{"compound": "Pt2CuCa7O12", "space_group": "C2", "system": "Pt-site In, 1 out of 4", "method": "r2SCAN", "total magnetization of the cell [Bohr magnetons]": 1, "highest spin moment of any atom [Bohr magnetons]": 0.618}
{"compound": "GaCrMgS4", "space_group": "Imma", "system": "S-site Br (next to 1 Cr, 2 Ga and 1 Mg), 1 out of 16", "method": "N12", "remark": "doubtful: the moment doesn't fit the electron count, so bands are partly filled on this k-mesh", "total magnetization of the cell [Bohr magnetons]": 11.34, "highest spin moment of any atom [Bohr magnetons]": 2.809}
{"compound": "GaBNP", "system": "neutral vacant N site in a sheet, 32-atom supercell", "method": "PBEsol", "total magnetization of the cell [Bohr magnetons]": 1, "highest spin moment of any atom [Bohr magnetons]": 0.286}
{"compound": "SiO2", "space_group": "P1", "system": "F substituting for O (site 7 of 8), 1 in 16", "method": "optB88-vdW", "total magnetization of the cell [Bohr magnetons]": 1, "highest spin moment of any atom [Bohr magnetons]": 0.655}
{"compound": "TlLuS2", "space_group": "R-3m", "system": "Tl-site Cd, 1 out of 7", "method": "WC", "remark": "doubtful", "total magnetization of the cell [Bohr magnetons]": 0.404, "highest spin moment of any atom [Bohr magnetons]": 0.170}
{"compound": "SnMgSi2O6", "system": "neutral antisite Mg on the Si sublattice in a sheet, 30-atom supercell", "method": "PBEsol", "total magnetization of the cell [Bohr magnetons]": 2, "highest spin moment of any atom [Bohr magnetons]": 0.127}
{"compound": "BiInK2Cl6", "space_group": "R3", "system": "neutral vacant K site (site 2 of 2), 30-atom supercell", "method": "HLE17", "remark": "doubtful: the moment doesn't fit the electron count, so bands are partly filled on this k-mesh", "total magnetization of the cell [Bohr magnetons]": 0.778, "highest spin moment of any atom [Bohr magnetons]": 0.276}
{"compound": "Al3InP4", "space_group": "R3m", "system": "neutral vacant P site (site 2 of 4), 32-atom supercell", "method": "PBEsol", "remark": "doubtful", "total magnetization of the cell [Bohr magnetons]": 0.333, "highest spin moment of any atom [Bohr magnetons]": 0.024}
{"compound": "stannite copper cadmium tin selenide", "system": "Cu-site Mn, 6.25% Mn substitution", "method": "r2SCAN", "remark": "doubtful: the moment doesn't fit the electron count, so bands are partly filled on this k-mesh", "total magnetization of the cell [Bohr magnetons]": 4.753, "highest spin moment of any atom [Bohr magnetons]": 4.377}
{"compound": "HgBaSe2", "space_group": "Pmc21", "system": "Se-site Cl (site 4 of 4), 1 out of 16", "method": "HSE06", "remark": "doubtful", "total magnetization of the cell [Bohr magnetons]": 0.000, "highest spin moment of any atom [Bohr magnetons]": 0.000}
{"compound": "Al3AsSb2", "space_group": "P63mc", "system": "neutral Al vacancy (next to 3 As and 1 Sb), 48-atom cell", "method": "r2SCAN", "remark": "doubtful: the moment doesn't fit the electron count, so bands are partly filled on this k-mesh", "total magnetization of the cell [Bohr magnetons]": 1.533, "highest spin moment of any atom [Bohr magnetons]": 0.272}
{"compound": "Ca2Na2C3O9", "space_group": "Amm2", "system": "O-site Cl (site 3 of 4), 2.78% Cl substitution", "method": "r²SCAN+D3(BJ)", "total magnetization of the cell [Bohr magnetons]": 1, "highest spin moment of any atom [Bohr magnetons]": 0.220}
{"compound": "rhombohedral lanthanum gallate", "space_group": "R-3c", "system": "La-site Nd, 1 out of 6", "method": "r2SCAN", "total magnetization of the cell [Bohr magnetons]": 3, "highest spin moment of any atom [Bohr magnetons]": 2.677}
{"compound": "wolframite-type scandium niobate", "space_group": "P2/c", "system": "Sc-site Ni, 1 out of 4", "method": "PBEsol", "total magnetization of the cell [Bohr magnetons]": 1, "highest spin moment of any atom [Bohr magnetons]": 0.736}
{"compound": "NbLaBa2O6", "space_group": "C2/m", "system": "Nb-site In, 1 out of 4", "method": "r2SCAN", "total magnetization of the cell [Bohr magnetons]": 2, "highest spin moment of any atom [Bohr magnetons]": 0.237}
{"compound": "perovskite YTiO3", "space_group": "Pnma", "system": "W substituting for Ti, 1 in 8", "method": "optPBE-vdW", "remark": "doubtful: the moment doesn't fit the electron count, so bands are partly filled on this k-mesh", "total magnetization of the cell [Bohr magnetons]": 8.96, "highest spin moment of any atom [Bohr magnetons]": 1.505}